Relaxed structures from a DFT study of H at the coincidence interface of Cu(111) with W(110)

They can include metastable forms and reference structures, such as a clean host or a free molecule. Learned potentials proposed many of the starting structures, and made any amorphous part.

A slab (Cu120HW64), relaxed in r2SCAN with the first 36 atoms held:
185
Lattice="0 8.7579 0 -12.641 0 0 0 0 32.29" pbc="T T F"
W -1.585 0.018 13.183
W -6.325 2.131 13.22
W -9.49 2.154 13.227
W -3.163 2.186 13.208
W -0.008 2.207 13.183
W -7.908 4.32 13.22
W -4.744 4.343 13.227
W -11.07 4.376 13.208
W -1.585 4.397 13.183
W -9.49 6.533 13.227
W -6.325 6.51 13.22
W -3.163 6.565 13.208
W -0.008 6.586 13.183
W -7.908 8.699 13.22
W -4.744 8.722 13.227
W -11.07 8.755 13.208
Cu -0.149 0.766 15.385
Cu -2.719 0.875 15.448
Cu -1.443 2.955 15.385
Cu -11.514 3.065 15.448
Cu -0.149 5.145 15.385
Cu -2.719 5.254 15.448
Cu -1.443 7.334 15.385
Cu -11.514 7.444 15.448
Cu -10.264 1.044 15.509
Cu -5.218 1.21 15.499
Cu -7.754 1.314 15.452
Cu -3.969 3.233 15.509
Cu -9.015 3.4 15.499
Cu -6.479 3.503 15.452
Cu -10.264 5.423 15.509
Cu -5.218 5.589 15.499
Cu -7.754 5.693 15.452
Cu -3.969 7.612 15.509
Cu -9.015 7.779 15.499
Cu -6.479 7.882 15.452
H -6.332 7.193 5.377
W -11.067 2.172 6.497
W -7.909 2.159 6.503
W -4.748 2.162 6.502
W -1.587 2.174 6.493
W -6.328 4.327 6.506
W -9.485 4.357 6.5
W -3.17 4.359 6.496
W -0.005 4.363 6.497
W -7.913 6.53 6.483
W -4.744 6.532 6.482
W -11.057 6.55 6.502
W -1.595 6.551 6.498
W -9.485 8.742 6.506
W -6.329 8.746 6.493
W -3.17 8.745 6.502
W -0.006 8.744 6.498
W -9.486 2.169 8.7
W -6.327 2.167 8.704
W -3.168 2.173 8.694
W -0.006 2.175 8.688
W -11.067 4.361 8.693
W -7.909 4.354 8.7
W -4.747 4.357 8.697
W -1.587 4.364 8.688
W -9.487 6.544 8.698
W -6.328 6.543 8.694
W -3.167 6.548 8.691
W -0.006 6.554 8.687
W -11.067 8.741 8.693
W -7.905 8.735 8.698
W -4.75 8.738 8.695
W -1.587 8.744 8.687
W -11.065 2.177 10.961
W -7.906 2.155 10.973
W -4.749 2.164 10.97
W -1.589 2.185 10.952
W -6.327 4.346 10.972
W -9.486 4.355 10.97
W -3.17 4.367 10.961
W -0.005 4.375 10.951
W -7.907 6.534 10.971
W -4.748 6.543 10.968
W -11.065 6.556 10.961
W -1.588 6.565 10.951
W -9.486 8.732 10.97
W -6.327 8.722 10.971
W -3.169 8.745 10.96
W -0.005 8.754 10.952
Cu -1.429 0.246 17.494
Cu -11.526 0.279 17.524
Cu -0.159 2.436 17.494
Cu -2.703 2.468 17.525
Cu -1.429 4.625 17.494
Cu -11.526 4.659 17.524
Cu -2.703 6.847 17.524
Cu -0.158 6.815 17.494
Cu -3.98 0.337 17.56
Cu -8.984 0.394 17.577
Cu -6.492 0.422 17.569
Cu -10.248 2.528 17.559
Cu -7.735 2.612 17.568
Cu -5.244 2.582 17.578
Cu -3.98 4.716 17.56
Cu -8.984 4.773 17.577
Cu -6.492 4.801 17.569
Cu -10.248 6.907 17.559
Cu -7.735 6.991 17.568
Cu -5.244 6.961 17.578
Cu -11.532 1.773 19.586
Cu -8.998 1.813 19.637
Cu -6.484 1.819 19.644
Cu -3.96 1.793 19.613
Cu -1.424 1.758 19.568
Cu -0.159 3.948 19.568
Cu -10.263 3.984 19.614
Cu -7.739 4.01 19.644
Cu -5.225 4.001 19.636
Cu -2.691 3.961 19.585
Cu -1.424 6.136 19.568
Cu -11.532 6.152 19.586
Cu -8.998 6.192 19.637
Cu -6.484 6.198 19.644
Cu -3.96 6.172 19.613
Cu -2.691 8.34 19.585
Cu -0.159 8.326 19.569
Cu -10.263 8.363 19.614
Cu -7.739 8.389 19.644
Cu -5.225 8.38 19.636
Cu -0.158 1.041 21.643
Cu -1.422 3.23 21.642
Cu -0.158 5.42 21.643
Cu -1.422 7.609 21.642
Cu -2.686 1.048 21.654
Cu -10.271 1.06 21.678
Cu -7.742 1.072 21.706
Cu -5.215 1.067 21.694
Cu -11.535 3.238 21.657
Cu -3.95 3.248 21.674
Cu -9.006 3.258 21.696
Cu -6.479 3.26 21.705
Cu -10.271 5.439 21.678
Cu -5.215 5.447 21.694
Cu -2.686 5.426 21.654
Cu -7.742 5.45 21.706
Cu -11.535 7.617 21.657
Cu -9.006 7.637 21.696
Cu -6.479 7.639 21.705
Cu -3.95 7.627 21.674
Cu -11.534 0.312 23.717
Cu -9.006 0.324 23.75
Cu -3.946 0.317 23.731
Cu -1.419 0.307 23.704
Cu -10.27 2.508 23.734
Cu -5.211 2.512 23.748
Cu -2.682 2.5 23.714
Cu -0.156 2.497 23.705
Cu -11.534 4.691 23.717
Cu -9.006 4.703 23.75
Cu -3.946 4.696 23.731
Cu -1.419 4.686 23.704
Cu -10.27 6.887 23.734
Cu -5.211 6.891 23.748
Cu -2.682 6.879 23.714
Cu -0.156 6.876 23.705
Cu -6.476 0.325 23.758
Cu -7.741 2.515 23.758
Cu -6.476 4.704 23.758
Cu -7.741 6.894 23.759
Cu -11.534 1.769 25.762
Cu -9.006 1.778 25.79
Cu -6.471 1.78 25.795
Cu -3.938 1.773 25.773
Cu -1.414 1.766 25.751
Cu -10.271 3.963 25.777
Cu -7.738 3.969 25.796
Cu -5.203 3.967 25.787
Cu -2.675 3.958 25.759
Cu -0.154 3.956 25.752
Cu -11.534 6.148 25.762
Cu -1.414 6.145 25.751
Cu -9.006 6.157 25.79
Cu -6.471 6.159 25.795
Cu -3.938 6.152 25.773
Cu -10.271 8.342 25.777
Cu -7.739 8.348 25.796
Cu -5.203 8.346 25.787
Cu -2.675 8.337 25.759
Cu -0.154 8.335 25.752

A slab (Cu120HW64), relaxed in r2SCAN with the first 36 atoms held:
185
Lattice="0 8.7579 0 -12.641 0 0 0 0 32.29" pbc="T T F"
W -1.585 0.018 13.183
W -6.325 2.131 13.22
W -9.49 2.154 13.227
W -3.163 2.186 13.208
W -0.008 2.207 13.183
W -7.908 4.32 13.22
W -4.744 4.343 13.227
W -11.07 4.376 13.208
W -1.585 4.397 13.183
W -9.49 6.533 13.227
W -6.325 6.51 13.22
W -3.163 6.565 13.208
W -0.008 6.586 13.183
W -7.908 8.699 13.22
W -4.744 8.722 13.227
W -11.07 8.755 13.208
Cu -0.149 0.766 15.385
Cu -2.719 0.875 15.448
Cu -1.443 2.955 15.385
Cu -11.514 3.065 15.448
Cu -0.149 5.145 15.385
Cu -2.719 5.254 15.448
Cu -1.443 7.334 15.385
Cu -11.514 7.444 15.448
Cu -10.264 1.044 15.509
Cu -5.218 1.21 15.499
Cu -7.754 1.314 15.452
Cu -3.969 3.233 15.509
Cu -9.015 3.4 15.499
Cu -6.479 3.503 15.452
Cu -10.264 5.423 15.509
Cu -5.218 5.589 15.499
Cu -7.754 5.693 15.452
Cu -3.969 7.612 15.509
Cu -9.015 7.779 15.499
Cu -6.479 7.882 15.452
H -11.837 3.277 5.12
W -12.622 4.364 6.449
W -11.089 2.172 6.453
W -7.915 2.167 6.512
W -4.753 2.166 6.506
W -1.609 2.152 6.506
W -9.463 4.381 6.514
W -6.324 4.359 6.508
W -3.161 4.361 6.506
W -4.749 6.547 6.504
W -1.581 6.54 6.494
W -11.057 6.559 6.502
W -7.904 6.554 6.505
W -6.329 8.736 6.505
W -3.172 8.732 6.499
W -0.013 8.735 6.498
W -9.492 8.751 6.502
W -9.482 2.164 8.701
W -6.326 2.166 8.701
W -3.168 2.169 8.692
W -0.005 2.178 8.676
W -11.067 4.36 8.682
W -7.906 4.359 8.701
W -4.75 4.357 8.699
W -1.591 4.37 8.69
W -6.327 6.546 8.702
W -9.487 6.552 8.703
W -3.169 6.551 8.695
W -0.009 6.551 8.686
W -11.063 8.745 8.692
W -7.906 8.735 8.704
W -4.748 8.736 8.7
W -1.587 8.74 8.692
W -0.005 4.374 10.948
W -0.003 8.754 10.95
W -11.065 2.178 10.958
W -7.908 2.157 10.973
W -4.748 2.164 10.972
W -1.587 2.184 10.951
W -6.327 4.345 10.975
W -9.487 4.355 10.97
W -3.168 4.364 10.961
W -7.908 6.534 10.974
W -4.747 6.543 10.971
W -11.066 6.556 10.959
W -1.587 6.564 10.953
W -9.487 8.734 10.972
W -6.328 8.724 10.974
W -3.168 8.745 10.962
Cu -11.528 0.285 17.525
Cu -1.432 0.252 17.494
Cu -0.161 2.442 17.494
Cu -2.705 2.473 17.525
Cu -1.432 4.631 17.495
Cu -11.528 4.664 17.525
Cu -0.161 6.821 17.495
Cu -2.705 6.852 17.525
Cu -3.982 0.342 17.56
Cu -8.987 0.398 17.577
Cu -6.495 0.426 17.568
Cu -10.251 2.533 17.559
Cu -7.738 2.616 17.568
Cu -5.246 2.586 17.577
Cu -3.982 4.721 17.56
Cu -8.987 4.777 17.577
Cu -6.495 4.806 17.568
Cu -10.251 6.912 17.559
Cu -7.738 6.995 17.568
Cu -5.246 6.965 17.577
Cu -11.537 1.782 19.586
Cu -9.003 1.821 19.637
Cu -6.49 1.828 19.643
Cu -3.965 1.801 19.613
Cu -1.429 1.767 19.569
Cu -10.269 3.993 19.615
Cu -7.744 4.018 19.643
Cu -5.231 4.009 19.635
Cu -2.696 3.97 19.585
Cu -0.164 3.957 19.57
Cu -1.429 6.146 19.569
Cu -11.537 6.161 19.586
Cu -9.004 6.2 19.637
Cu -6.49 6.207 19.643
Cu -3.965 6.18 19.613
Cu -2.696 8.349 19.585
Cu -0.164 8.336 19.57
Cu -10.268 8.372 19.615
Cu -7.744 8.396 19.643
Cu -5.231 8.388 19.635
Cu -0.165 1.053 21.644
Cu -1.429 3.242 21.642
Cu -0.165 5.431 21.644
Cu -1.429 7.62 21.642
Cu -10.278 1.071 21.678
Cu -7.75 1.083 21.706
Cu -5.223 1.079 21.693
Cu -2.693 1.059 21.654
Cu -11.542 3.25 21.657
Cu -9.013 3.269 21.696
Cu -6.487 3.272 21.705
Cu -3.958 3.259 21.674
Cu -2.693 5.438 21.654
Cu -10.278 5.45 21.678
Cu -7.75 5.462 21.706
Cu -5.223 5.457 21.693
Cu -11.542 7.629 21.657
Cu -9.013 7.648 21.696
Cu -3.958 7.638 21.674
Cu -6.487 7.651 21.705
Cu -11.543 0.326 23.717
Cu -3.955 0.331 23.731
Cu -1.427 0.321 23.705
Cu -10.279 2.522 23.734
Cu -5.22 2.526 23.748
Cu -2.691 2.514 23.715
Cu -0.165 2.511 23.706
Cu -11.543 4.705 23.718
Cu -3.955 4.71 23.731
Cu -1.427 4.7 23.705
Cu -10.279 6.901 23.734
Cu -5.22 6.904 23.748
Cu -2.691 6.893 23.715
Cu -0.165 6.89 23.706
Cu -9.015 0.337 23.75
Cu -6.485 0.339 23.757
Cu -7.75 2.528 23.758
Cu -9.015 4.716 23.75
Cu -6.485 4.718 23.757
Cu -7.75 6.907 23.758
Cu -11.544 1.784 25.763
Cu -9.016 1.793 25.79
Cu -6.48 1.794 25.795
Cu -3.948 1.788 25.773
Cu -1.424 1.781 25.752
Cu -10.281 3.978 25.777
Cu -7.748 3.984 25.796
Cu -5.213 3.981 25.787
Cu -2.685 3.973 25.76
Cu -0.164 3.971 25.754
Cu -11.544 6.163 25.763
Cu -9.016 6.172 25.79
Cu -6.48 6.173 25.795
Cu -3.948 6.167 25.773
Cu -1.424 6.16 25.752
Cu -0.164 8.35 25.753
Cu -10.281 8.357 25.777
Cu -7.748 8.363 25.796
Cu -5.213 8.36 25.787
Cu -2.685 8.352 25.76

A slab (Cu120HW64), relaxed in r2SCAN with the first 36 atoms held:
185
Lattice="0 8.7579 0 -12.641 0 0 0 0 32.29" pbc="T T F"
W -1.585 0.018 13.183
W -6.325 2.131 13.22
W -9.49 2.154 13.227
W -3.163 2.186 13.208
W -0.008 2.207 13.183
W -7.908 4.32 13.22
W -4.744 4.343 13.227
W -11.07 4.376 13.208
W -1.585 4.397 13.183
W -9.49 6.533 13.227
W -6.325 6.51 13.22
W -3.163 6.565 13.208
W -0.008 6.586 13.183
W -7.908 8.699 13.22
W -4.744 8.722 13.227
W -11.07 8.755 13.208
Cu -0.149 0.766 15.385
Cu -2.719 0.875 15.448
Cu -1.443 2.955 15.385
Cu -11.514 3.065 15.448
Cu -0.149 5.145 15.385
Cu -2.719 5.254 15.448
Cu -1.443 7.334 15.385
Cu -11.514 7.444 15.448
Cu -10.264 1.044 15.509
Cu -5.218 1.21 15.499
Cu -7.754 1.314 15.452
Cu -3.969 3.233 15.509
Cu -9.015 3.4 15.499
Cu -6.479 3.503 15.452
Cu -10.264 5.423 15.509
Cu -5.218 5.589 15.499
Cu -7.754 5.693 15.452
Cu -3.969 7.612 15.509
Cu -9.015 7.779 15.499
Cu -6.479 7.882 15.452
W -11.064 2.175 6.5
W -7.906 2.169 6.506
W -4.749 2.172 6.504
W -1.587 2.177 6.496
W -9.485 4.361 6.504
W -6.328 4.359 6.506
W -3.169 4.364 6.5
W -0.005 4.366 6.496
W -7.906 6.548 6.506
W -11.064 6.554 6.5
W -4.749 6.551 6.504
W -1.587 6.556 6.496
W -9.485 8.74 6.504
W -6.328 8.738 6.506
W -3.169 8.743 6.5
W -0.005 8.745 6.496
W -9.485 2.17 8.699
W -6.327 2.168 8.701
W -3.168 2.175 8.693
W -0.006 2.178 8.687
W -11.066 4.364 8.693
W -7.906 4.357 8.701
W -4.748 4.36 8.698
W -1.587 4.367 8.687
W -9.486 6.55 8.698
W -6.327 6.546 8.701
W -3.168 6.553 8.693
W -0.006 6.557 8.688
W -11.066 8.743 8.693
W -7.906 8.736 8.701
W -4.748 8.739 8.698
W -1.587 8.746 8.687
W -11.065 2.178 10.961
W -7.907 2.155 10.973
W -4.748 2.165 10.97
W -1.588 2.187 10.951
W -6.327 4.345 10.973
W -9.486 4.355 10.97
W -3.169 4.367 10.96
W -0.005 4.376 10.951
W -7.907 6.535 10.973
W -4.748 6.544 10.97
W -11.065 6.557 10.961
W -1.587 6.566 10.951
W -9.486 8.734 10.97
W -6.327 8.724 10.973
W -3.168 8.746 10.961
W -0.005 8.755 10.951
Cu -1.429 0.249 17.493
Cu -11.528 0.282 17.524
Cu -0.16 2.439 17.498
Cu -2.704 2.472 17.524
Cu -1.432 4.628 17.495
Cu -11.526 4.661 17.525
Cu -2.705 6.85 17.523
Cu -0.16 6.818 17.497
Cu -3.982 0.341 17.56
Cu -8.986 0.397 17.577
Cu -6.494 0.426 17.569
Cu -10.25 2.532 17.559
Cu -7.737 2.614 17.566
Cu -5.245 2.584 17.576
Cu -3.982 4.719 17.559
Cu -8.985 4.775 17.576
Cu -6.494 4.803 17.569
Cu -10.249 6.911 17.558
Cu -7.737 6.994 17.566
Cu -5.245 6.963 17.575
Cu -11.533 1.777 19.588
Cu -9.002 1.819 19.636
Cu -6.488 1.828 19.646
Cu -3.962 1.799 19.612
Cu -1.429 1.76 19.571
Cu -10.265 3.989 19.616
Cu -7.741 4.012 19.643
Cu -5.229 4.003 19.635
Cu -2.696 3.966 19.587
Cu -0.162 3.953 19.566
Cu -1.429 6.141 19.568
Cu -11.533 6.157 19.586
Cu -9.001 6.197 19.634
Cu -6.488 6.203 19.64
Cu -3.964 6.177 19.61
Cu -2.694 8.346 19.582
Cu -0.162 8.331 19.571
Cu -10.268 8.369 19.612
Cu -7.742 8.393 19.64
Cu -5.228 8.384 19.632
Cu -0.162 1.046 21.64
Cu -1.426 3.235 21.639
Cu -0.162 5.425 21.64
Cu -1.428 7.615 21.641
Cu -10.268 1.063 21.686
Cu -7.748 1.078 21.7
Cu -5.218 1.074 21.688
Cu -2.697 1.051 21.663
Cu -11.54 3.244 21.654
Cu -9.008 3.264 21.697
Cu -6.484 3.271 21.718
Cu -3.957 3.253 21.675
Cu -10.271 5.445 21.677
Cu -2.693 5.432 21.653
Cu -7.745 5.454 21.701
Cu -5.221 5.45 21.688
Cu -11.538 7.623 21.656
Cu -9.011 7.645 21.691
Cu -6.484 7.645 21.699
Cu -3.954 7.635 21.669
Cu -11.538 0.321 23.713
Cu -6.482 0.335 23.744
Cu -1.425 0.316 23.7
Cu -10.277 2.515 23.73
Cu -5.215 2.517 23.744
Cu -2.687 2.507 23.711
Cu -0.162 2.504 23.702
Cu -11.54 4.699 23.713
Cu -9.009 4.709 23.747
Cu -3.954 4.702 23.727
Cu -1.424 4.694 23.701
Cu -10.276 6.896 23.731
Cu -7.748 6.9 23.746
Cu -5.215 6.898 23.735
Cu -2.688 6.888 23.712
Cu -0.162 6.886 23.701
Cu -8.994 0.321 23.77
Cu -3.97 0.314 23.753
Cu -7.748 2.52 23.755
Cu -6.482 4.732 23.779
Cu -1.419 1.772 25.749
Cu -0.16 3.962 25.747
Cu -1.416 6.152 25.748
Cu -0.161 8.342 25.746
Cu -11.542 1.775 25.76
Cu -9.013 1.786 25.786
Cu -6.477 1.809 25.78
Cu -3.945 1.782 25.77
Cu -10.281 3.965 25.773
Cu -7.748 3.982 25.794
Cu -5.206 3.98 25.783
Cu -2.678 3.96 25.755
Cu -3.923 6.149 25.757
Cu -11.544 6.155 25.759
Cu -9.033 6.154 25.775
Cu -6.477 6.17 25.845
Cu -2.681 8.345 25.756
Cu -10.278 8.35 25.774
Cu -7.744 8.355 25.84
Cu -5.212 8.352 25.832
H -6.476 7.632 26.765

A slab (Cu120HW64), relaxed in r2SCAN with the first 36 atoms held:
185
Lattice="0 8.7579 0 -12.641 0 0 0 0 32.29" pbc="T T F"
W -1.585 0.018 13.183
W -6.325 2.131 13.22
W -9.49 2.154 13.227
W -3.163 2.186 13.208
W -0.008 2.207 13.183
W -7.908 4.32 13.22
W -4.744 4.343 13.227
W -11.07 4.376 13.208
W -1.585 4.397 13.183
W -9.49 6.533 13.227
W -6.325 6.51 13.22
W -3.163 6.565 13.208
W -0.008 6.586 13.183
W -7.908 8.699 13.22
W -4.744 8.722 13.227
W -11.07 8.755 13.208
Cu -0.149 0.766 15.385
Cu -2.719 0.875 15.448
Cu -1.443 2.955 15.385
Cu -11.514 3.065 15.448
Cu -0.149 5.145 15.385
Cu -2.719 5.254 15.448
Cu -1.443 7.334 15.385
Cu -11.514 7.444 15.448
Cu -10.264 1.044 15.509
Cu -5.218 1.21 15.499
Cu -7.754 1.314 15.452
Cu -3.969 3.233 15.509
Cu -9.015 3.4 15.499
Cu -6.479 3.503 15.452
Cu -10.264 5.423 15.509
Cu -5.218 5.589 15.499
Cu -7.754 5.693 15.452
Cu -3.969 7.612 15.509
Cu -9.015 7.779 15.499
Cu -6.479 7.882 15.452
W -11.064 2.175 6.499
W -7.906 2.17 6.506
W -4.749 2.172 6.503
W -1.587 2.178 6.496
W -9.485 4.362 6.503
W -6.328 4.359 6.505
W -3.169 4.365 6.5
W -0.005 4.367 6.496
W -7.906 6.549 6.506
W -11.065 6.554 6.499
W -4.749 6.551 6.503
W -1.587 6.556 6.496
W -9.485 8.741 6.504
W -6.328 8.738 6.505
W -3.169 8.744 6.5
W -0.005 8.746 6.496
W -9.485 2.171 8.698
W -6.327 2.168 8.701
W -3.168 2.175 8.693
W -0.006 2.178 8.687
W -11.066 4.365 8.693
W -7.906 4.358 8.701
W -4.748 4.361 8.698
W -1.587 4.368 8.687
W -6.327 6.547 8.701
W -9.486 6.55 8.698
W -3.168 6.554 8.692
W -0.006 6.557 8.687
W -11.066 8.744 8.693
W -7.906 8.736 8.701
W -4.748 8.739 8.698
W -1.587 8.747 8.687
W -11.065 2.178 10.961
W -7.907 2.156 10.973
W -4.747 2.166 10.97
W -1.587 2.187 10.951
W -6.327 4.346 10.973
W -9.486 4.355 10.97
W -3.169 4.367 10.961
W -0.005 4.377 10.951
W -7.907 6.535 10.973
W -4.748 6.545 10.97
W -11.065 6.557 10.961
W -1.587 6.566 10.951
W -9.486 8.734 10.97
W -6.327 8.724 10.973
W -3.169 8.746 10.96
W -0.005 8.755 10.951
Cu -11.527 0.283 17.524
Cu -1.431 0.251 17.494
Cu -0.161 2.44 17.495
Cu -2.704 2.472 17.526
Cu -1.431 4.629 17.496
Cu -11.528 4.663 17.524
Cu -0.16 6.82 17.497
Cu -2.705 6.851 17.527
Cu -3.983 0.34 17.56
Cu -8.986 0.396 17.577
Cu -6.494 0.425 17.569
Cu -10.251 2.532 17.558
Cu -7.737 2.616 17.567
Cu -5.246 2.585 17.576
Cu -3.982 4.721 17.559
Cu -8.986 4.777 17.578
Cu -6.495 4.806 17.569
Cu -10.25 6.911 17.559
Cu -7.737 6.994 17.567
Cu -5.245 6.964 17.577
Cu -11.535 1.779 19.586
Cu -9.002 1.819 19.634
Cu -6.488 1.826 19.642
Cu -3.964 1.799 19.612
Cu -1.427 1.764 19.571
Cu -10.269 3.991 19.611
Cu -7.742 4.016 19.642
Cu -5.228 4.007 19.632
Cu -2.697 3.967 19.587
Cu -0.16 3.954 19.571
Cu -1.427 6.142 19.568
Cu -11.534 6.159 19.589
Cu -9.002 6.199 19.639
Cu -6.488 6.207 19.645
Cu -3.965 6.178 19.616
Cu -2.696 8.347 19.585
Cu -0.161 8.334 19.569
Cu -10.266 8.369 19.615
Cu -7.742 8.393 19.643
Cu -5.23 8.385 19.636
Cu -0.162 1.05 21.644
Cu -1.427 3.24 21.64
Cu -0.161 5.428 21.644
Cu -1.427 7.616 21.64
Cu -10.274 1.068 21.679
Cu -7.748 1.074 21.699
Cu -5.222 1.075 21.694
Cu -2.692 1.056 21.655
Cu -11.536 3.244 21.662
Cu -9.014 3.268 21.688
Cu -6.481 3.271 21.698
Cu -3.96 3.253 21.679
Cu -10.272 5.446 21.68
Cu -2.692 5.435 21.654
Cu -7.747 5.459 21.707
Cu -5.225 5.452 21.697
Cu -11.538 7.627 21.656
Cu -9.01 7.647 21.703
Cu -6.485 7.649 21.712
Cu -3.957 7.637 21.674
Cu -11.54 0.324 23.716
Cu -3.953 0.329 23.73
Cu -1.425 0.319 23.704
Cu -10.264 2.516 23.748
Cu -7.748 2.525 23.723
Cu -2.688 2.512 23.712
Cu -0.162 2.509 23.703
Cu -11.539 4.701 23.715
Cu -3.953 4.706 23.73
Cu -1.425 4.699 23.702
Cu -10.277 6.896 23.73
Cu -5.217 6.9 23.744
Cu -2.689 6.892 23.713
Cu -0.162 6.888 23.703
Cu -9.008 0.344 23.764
Cu -6.486 0.345 23.771
Cu -5.23 2.519 23.762
Cu -9.005 4.703 23.761
Cu -6.49 4.704 23.769
Cu -7.747 6.902 23.756
Cu -1.422 1.778 25.748
Cu -1.422 6.158 25.75
Cu -11.539 1.779 25.76
Cu -9.006 1.793 25.839
Cu -6.485 1.794 25.843
Cu -3.948 1.783 25.77
Cu -10.302 3.987 25.774
Cu -7.745 3.97 25.84
Cu -5.186 3.99 25.785
Cu -2.679 3.97 25.757
Cu -0.165 3.968 25.751
Cu -11.544 6.166 25.76
Cu -9.013 6.162 25.785
Cu -6.477 6.163 25.791
Cu -3.943 6.17 25.771
Cu -7.746 8.332 25.795
Cu -0.163 8.348 25.751
Cu -10.278 8.355 25.773
Cu -5.211 8.358 25.782
Cu -2.681 8.35 25.758
H -7.748 2.518 26.78

A slab (Cu120HW64), relaxed in r2SCAN with the first 36 atoms held:
185
Lattice="0 8.7579 0 -12.641 0 0 0 0 32.29" pbc="T T F"
W -1.585 0.018 13.183
W -6.325 2.131 13.22
W -9.49 2.154 13.227
W -3.163 2.186 13.208
W -0.008 2.207 13.183
W -7.908 4.32 13.22
W -4.744 4.343 13.227
W -11.07 4.376 13.208
W -1.585 4.397 13.183
W -9.49 6.533 13.227
W -6.325 6.51 13.22
W -3.163 6.565 13.208
W -0.008 6.586 13.183
W -7.908 8.699 13.22
W -4.744 8.722 13.227
W -11.07 8.755 13.208
Cu -0.149 0.766 15.385
Cu -2.719 0.875 15.448
Cu -1.443 2.955 15.385
Cu -11.514 3.065 15.448
Cu -0.149 5.145 15.385
Cu -2.719 5.254 15.448
Cu -1.443 7.334 15.385
Cu -11.514 7.444 15.448
Cu -10.264 1.044 15.509
Cu -5.218 1.21 15.499
Cu -7.754 1.314 15.452
Cu -3.969 3.233 15.509
Cu -9.015 3.4 15.499
Cu -6.479 3.503 15.452
Cu -10.264 5.423 15.509
Cu -5.218 5.589 15.499
Cu -7.754 5.693 15.452
Cu -3.969 7.612 15.509
Cu -9.015 7.779 15.499
Cu -6.479 7.882 15.452
W -11.063 2.173 6.498
W -7.905 2.167 6.504
W -4.747 2.17 6.503
W -1.586 2.175 6.495
W -9.483 4.359 6.503
W -6.326 4.357 6.505
W -3.167 4.362 6.499
W -0.003 4.364 6.495
W -7.905 6.546 6.505
W -4.747 6.549 6.503
W -11.063 6.552 6.499
W -1.586 6.554 6.495
W -9.483 8.738 6.503
W -6.326 8.736 6.505
W -3.167 8.741 6.499
W -0.003 8.743 6.495
W -9.484 2.169 8.698
W -6.326 2.166 8.7
W -3.167 2.173 8.692
W -0.005 2.176 8.687
W -11.065 4.363 8.692
W -7.905 4.356 8.7
W -4.747 4.359 8.698
W -1.586 4.366 8.687
W -9.484 6.548 8.698
W -6.326 6.545 8.7
W -3.167 6.552 8.692
W -0.005 6.555 8.687
W -11.065 8.742 8.692
W -7.905 8.735 8.7
W -4.747 8.738 8.698
W -1.586 8.745 8.687
W -11.064 2.177 10.961
W -7.906 2.155 10.973
W -4.747 2.165 10.97
W -1.587 2.186 10.951
W -6.326 4.345 10.973
W -9.485 4.354 10.97
W -3.168 4.366 10.96
W -0.004 4.375 10.951
W -7.907 6.534 10.973
W -4.747 6.544 10.97
W -11.064 6.556 10.96
W -1.587 6.565 10.951
W -9.486 8.733 10.97
W -6.326 8.724 10.973
W -3.168 8.745 10.96
W -0.004 8.754 10.951
Cu -1.429 0.247 17.493
Cu -11.525 0.278 17.526
Cu -0.158 2.436 17.496
Cu -2.703 2.468 17.524
Cu -1.43 4.624 17.494
Cu -11.525 4.659 17.524
Cu -2.702 6.846 17.523
Cu -0.157 6.815 17.495
Cu -3.98 0.339 17.561
Cu -8.984 0.394 17.576
Cu -6.492 0.423 17.57
Cu -10.248 2.528 17.561
Cu -7.735 2.612 17.568
Cu -5.243 2.581 17.577
Cu -3.98 4.716 17.56
Cu -8.983 4.772 17.576
Cu -6.492 4.8 17.569
Cu -10.249 6.907 17.56
Cu -7.735 6.991 17.567
Cu -5.243 6.961 17.576
Cu -11.531 1.772 19.585
Cu -8.996 1.812 19.64
Cu -6.484 1.821 19.646
Cu -3.96 1.794 19.616
Cu -1.425 1.757 19.571
Cu -0.159 3.948 19.568
Cu -10.262 3.985 19.614
Cu -7.737 4.008 19.645
Cu -5.225 3.998 19.635
Cu -2.692 3.96 19.586
Cu -1.424 6.136 19.568
Cu -11.532 6.152 19.588
Cu -8.997 6.191 19.636
Cu -6.484 6.198 19.642
Cu -3.959 6.171 19.611
Cu -2.69 8.34 19.582
Cu -0.161 8.326 19.57
Cu -10.261 8.362 19.616
Cu -7.74 8.389 19.641
Cu -5.225 8.38 19.635
Cu -0.159 1.04 21.642
Cu -1.423 3.23 21.641
Cu -0.158 5.419 21.643
Cu -1.425 7.605 21.647
Cu -2.689 1.045 21.658
Cu -10.268 1.059 21.678
Cu -7.737 1.068 21.709
Cu -5.214 1.066 21.695
Cu -11.534 3.236 21.655
Cu -3.95 3.25 21.681
Cu -9.003 3.259 21.696
Cu -6.478 3.262 21.712
Cu -10.268 5.438 21.678
Cu -7.74 5.449 21.707
Cu -5.215 5.44 21.686
Cu -2.686 5.426 21.655
Cu -11.534 7.617 21.655
Cu -9.001 7.633 21.701
Cu -6.482 7.641 21.699
Cu -3.946 7.628 21.667
Cu -11.533 0.314 23.714
Cu -9.004 0.322 23.748
Cu -3.954 0.306 23.744
Cu -1.419 0.306 23.702
Cu -10.269 2.509 23.732
Cu -5.21 2.51 23.746
Cu -2.681 2.499 23.711
Cu -0.156 2.498 23.703
Cu -11.534 4.692 23.716
Cu -9.005 4.703 23.749
Cu -3.949 4.705 23.746
Cu -1.419 4.687 23.703
Cu -10.269 6.888 23.731
Cu -5.21 6.889 23.714
Cu -2.694 6.876 23.728
Cu -0.155 6.877 23.702
Cu -6.467 0.314 23.771
Cu -7.741 2.513 23.755
Cu -6.471 4.713 23.772
Cu -7.728 6.89 23.772
Cu -1.411 1.772 25.75
Cu -1.415 6.142 25.747
Cu -11.533 1.77 25.76
Cu -9.008 1.784 25.788
Cu -6.471 1.772 25.79
Cu -3.937 1.766 25.769
Cu -5.202 3.939 25.786
Cu -10.271 3.964 25.774
Cu -7.738 3.969 25.792
Cu -2.675 3.958 25.754
Cu -0.152 3.956 25.751
Cu -11.533 6.148 25.758
Cu -9.003 6.154 25.787
Cu -6.463 6.16 25.844
Cu -3.943 6.154 25.82
Cu -10.274 8.342 25.775
Cu -5.202 8.333 25.835
Cu -2.651 8.348 25.757
Cu -0.149 8.335 25.75
Cu -7.762 8.359 25.795
H -5.191 6.878 26.771
